Computed values

According to PBEsol on HSE06 geometries, C on Si's site next to interstitial Cu in alpha-quartz SiO2 in P3221 (charge 0, spin 1/2, about C2 symmetry, nucleus: O with 2 Si at 1.61 Å, 3.14 Å from the atom with the most spin, mean of 2 alike) has an isotropic ¹⁷O hyperfine coupling a of -1.32 MHz, an axial ¹⁷O hyperfine coupling b (A∥ = a + 2b) of -0.54 MHz, a quadrupole coupling eQVzz/h of ¹⁷O of -5.20 MHz and a net spin on the atom (in its Voronoi cell) of 0.004 electrons.
At the r2SCAN on HSE06 geometries level, a molybdenum atom occupying a hafnium lattice site in m-HfO2 (charge 0, spin 1, about C1 symmetry, nucleus: O with 3 Hf at 2.16 to 2.24 Å and 1 Mo at 2.19 Å, 2.19 Å from the atom with the most spin) (remark: in a test radical the isotropic part was over 25% off the all-electron value) shows an isotropic ¹⁷O hyperfine coupling a of -0.35 MHz and an axial ¹⁷O hyperfine coupling b (A∥ = a + 2b) of 1.85 MHz.
According to PBEsol on HSE06 geometries, a defect pair of the fluorine interstitial and the hydrogen interstitial in cubic In2O3 (charge +1, spin 1/2, about C1 symmetry, nucleus: O with 4 In at 2.09 to 2.40 Å, 2.45 Å from the atom with the most spin) (remark: the defect's images may have set the spin's place) has an isotropic ¹⁷O hyperfine coupling a of -14.4 MHz, an axial ¹⁷O hyperfine coupling b (A∥ = a + 2b) of -47.7 MHz, a quadrupole coupling eQVzz/h of ¹⁷O of -4.48 MHz and a net spin on the atom (in its Voronoi cell) of 0.306 electrons.
At the PBEsol on HSE06 geometries level, a titanium vacancy in rutile TiO2 (charge -3, spin 1/2, about C1 symmetry, nucleus: O with 2 Ti at 1.98 to 1.99 Å, with the most spin) (remark: this charge is never the stable one) shows an isotropic ¹⁷O hyperfine coupling a of -19.7 MHz, an axial ¹⁷O hyperfine coupling b (A∥ = a + 2b) of -87.8 MHz, a quadrupole coupling eQVzz/h of ¹⁷O of -9.24 MHz and a net spin on the atom (in its Voronoi cell) of 0.619 electrons.
According to HSE06, an indium vacancy in InGaZnO4 in P2/m (Ga and Zn ordered in rows, charge 0, spin 1/2, on the In site with 6 O at a mean 2.19 Å, about C1 symmetry, nucleus: O with 1 O at 1.31 Å, 1 Zn at 2.22 Å and 1 In at 2.39 Å, 1.31 Å from the atom with the most spin) (remark: the state is in doubt) has an isotropic ¹⁷O hyperfine coupling a of -47.0 MHz, an axial ¹⁷O hyperfine coupling b (A∥ = a + 2b) of -82.3 MHz, a net spin on the atom (in its Voronoi cell) of 0.469 electrons, a net s spin on the atom (in its PAW sphere) of 0.009 electrons and a net p spin on the atom (in its PAW sphere) of 0.387 electrons.
According to PBEsol on HSE06 geometries, a manganese atom occupying a zinc lattice site in ZnO (charge +1, spin 2, about Cs symmetry, nucleus: O with 1 Mn at 1.89 Å and 3 Zn at 2.00 to 2.06 Å, 1.89 Å from the atom with the most spin, mean of 2 alike) has an isotropic ¹⁷O hyperfine coupling a of -6.58 MHz, an axial ¹⁷O hyperfine coupling b (A∥ = a + 2b) of 2.90 MHz, a quadrupole coupling eQVzz/h of ¹⁷O of -1.64 MHz and a net spin on the atom (in its Voronoi cell) of 0.080 electrons.
At the r2SCAN on HSE06 geometries level, a silicon vacancy in zircon-type HfSiO4 (charge -3, spin 1/2, about Cs symmetry, nucleus: O with 2 Hf at 1.91 to 1.97 Å, 2.6 Å from the atom with the most spin) (remark: this charge is never the stable one; in a test radical the isotropic part was over 25% off the all-electron value) shows an isotropic ¹⁷O hyperfine coupling a of -7.88 MHz and an axial ¹⁷O hyperfine coupling b (A∥ = a + 2b) of -3.87 MHz.
According to r2SCAN on HSE06 geometries, an aluminum–oxygen divacancy in theta-Al2O3 (charge -2, spin 1/2, on the Al site with 4 O at a mean 1.77 Å and the O site with 3 Al at a mean 1.83 Å, about Cs symmetry, nucleus: O with 3 Al at 1.75 to 1.85 Å, 1.85 Å from the atom with the most spin, mean of 2 alike) (remark: in a test radical the isotropic part was over 25% off the all-electron value) has an isotropic ¹⁷O hyperfine coupling a of -37.5 MHz and an axial ¹⁷O hyperfine coupling b (A∥ = a + 2b) of -3.52 MHz.